DFT results

* isolated system of one neutral selenium atom and one neutral cadmium atom, zero of energy at infinitely separated atoms, lowest electronic state obtained: scalar-relativistic MP2 (remark: not checked against measurements) interaction energy (2.4 Å apart) -0.844 eV
* isolated system of one neutral silicon atom and one neutral chlorine atom, zero of energy at infinitely separated atoms, lowest electronic state obtained: scalar-relativistic MP2 (remark: not checked against measurements) interaction energy (0.125 Å apart) 11900.7 eV, interaction energy (0.15 Å apart) 8697.3 eV, interaction energy (0.2 Å apart) 5033.6 eV, interaction energy (0.25 Å apart) 3163.4 eV, interaction energy (0.3 Å apart) 2139.5 eV, interaction energy (0.35 Å apart) 1545.1 eV
* isolated system of one neutral fluorine atom and one neutral arsenic atom, zero of energy at infinitely separated atoms, lowest electronic state obtained: scalar-relativistic ωB97M-V (remark: not checked against measurements) interaction energy (0.15 Å apart) 9934.1 eV, interaction energy (0.2 Å apart) 5702.3 eV, interaction energy (0.25 Å apart) 3656.7 eV, interaction energy (0.3 Å apart) 2420.1 eV, interaction energy (0.35 Å apart) 1637.2 eV, interaction energy (0.4 Å apart) 1140.9 eV
* isolated system of one neutral manganese atom and one neutral zinc atom, zero of energy at infinitely separated atoms, lowest electronic state obtained: scalar-relativistic LDA (remark: not checked against measurements) interaction energy (0.6 Å apart) 630.8 eV, interaction energy (0.7 Å apart) 362.3 eV, interaction energy (0.8 Å apart) 220.4 eV, interaction energy (0.9 Å apart) 137.0 eV, interaction energy (1 Å apart) 85.51 eV, interaction energy (1.1 Å apart) 54.25 eV
* isolated system of one neutral barium atom and one neutral bismuth atom, zero of energy at infinitely separated atoms, lowest electronic state obtained: scalar-relativistic LDA (remark: not checked against measurements; lacks spin-orbit coupling, which matters here) interaction energy (2 Å apart) 8.442 eV, interaction energy (2.2 Å apart) 2.677 eV, interaction energy (2.4 Å apart) -0.196 eV, interaction energy (2.6 Å apart) -1.479 eV, interaction energy (2.8 Å apart) -1.900 eV
* isolated system of one neutral xenon atom and one neutral lead atom, zero of energy at infinitely separated atoms, lowest electronic state obtained: scalar-relativistic CCSD(T) (remark: not checked against measurements) interaction energy (1 Å apart) 397.8 eV, interaction energy (1.1 Å apart) 259.1 eV
* an isolated pair of neutral Ne and Ni atoms, lowest electronic state found, relative to the separate atoms: scalar-relativistic MP2 (remark: not checked against measurements) interaction energy (0.15 Å apart) 9542.8 eV, interaction energy (0.2 Å apart) 5417.2 eV, interaction energy (0.25 Å apart) 3403.0 eV, interaction energy (0.3 Å apart) 2301.7 eV, interaction energy (0.35 Å apart) 1554.3 eV, interaction energy (0.4 Å apart) 1063.3 eV
* an isolated pair of neutral Ne and Rb atoms, lowest electronic state found, relative to the separate atoms: scalar-relativistic ωB97M-V (remark: not checked against measurements) interaction energy (3 Å apart) 0.061 eV